DFT results

We ran r2SCAN on the D023 MnPd₃ (114) surface [I4/mmm] (outermost layer MnPd₃, subsurface MnPd₃) and found that its directionally averaged tensile surface stress is 1.7 N/m. We ran RPA+ on HSE06's orbitals on H interstitial migration in ZnTe (zinc-blende, q = +1) (remark: this method missed its lab check) and found that its 3D migration barrier is 0.54 eV. We ran HSE06 on the (102) surface of BaMg2OsH8 [P42/mmc] (ending in half a plane of H over Mg, from the bulk band edges) and found that its ionisation energy is 5.46 eV. We ran HSE06 on the ordered Hg₀.₅Cd₀.₅Te (101̄2) surface [P3m1] (outermost layer a half layer of Cd, subsurface Te, from the bulk band edges) and found that its ionisation energy is 5.70 eV. We ran r2SCAN on the (101) surface of MgBeS2 [I-42d] (ending in half a plane of S over Mg, from the bulk band edges) and found that its electron affinity is 2.93 eV. When F on S's site in Ag7TaS6 [Pc] (site 2a at 0.94 0.25 0.36, in the growth that favours it most) is calculated with r2SCAN with HSE06 band edges, the defect formation energy with EF halfway between the VBM and CBM is 0.91 eV. We ran r2SCAN+rVV10 with HSE06 band edges on Te vacancy in Mg2Cd2TeSe3 [C2] (remark: further charges may be stable) and found that its E_ZPL (hole capture, initial charge +1) is 1.52 eV, its relaxation energy E_rel (hole capture, initial charge +1) is 1.16 eV, its average vibrational quantum for hole capture by a center of charge +1 is 11 meV, its Huang–Rhys factor S (lower bound, hole capture, q = +1) is 102.9 and its classical hole capture barrier (q = +1) is 0.03 eV. We ran HSE06 on C on P's site in BeCdGe2P4 [I-4] and found that its (0/−1) CTL above the VBM is 0.04 eV and its (0/−1) CTL below the CBM is 1.68 eV. We ran r2SCAN with HSE06 band edges on Zr on Ba's site in Ruddlesden-Popper Ba2ZrO4 [I4/mmm] (remark: further charges may be stable) and found that its unpaired-electron count n_unp at a net charge of +2 is 0.00, its unpaired-electron count n_unp at a net charge of +1 is 1 and its unpaired-electron count n_unp at a net charge of 0 is 0.00. We ran r2SCAN on the (10-17) surface of ScIn(BO3)2 [R-3] (ending in half a plane of InO2 over BO, from the bulk band edges) and found that its ionisation energy is 7.49 eV. We ran r2SCAN with HSE06 band edges on the Nbᵢ defect in CuNbS₃ [Pnma] (at the defect's most favorable μ limit) (remark: further charges may be stable) and found that its defect formation energy with EF halfway between the VBM and CBM is 1.60 eV. We ran r2SCAN with HSE06 band edges on the C(O) defect in Na₂Te₂O₅ [C2/c] (8f site, fractional coordinates 0.15, 0.5, 0.25) (remark: further charges may be stable) and found that its unpaired-electron count n_unp at a net charge of +4 is 0.00, its unpaired-electron count n_unp at a net charge of +3 is 1, its unpaired-electron count n_unp at a net charge of +2 is 0.00, its unpaired-electron count n_unp at a net charge of 0 is 0.00 and its unpaired-electron count n_unp at a net charge of -2 is 0.00.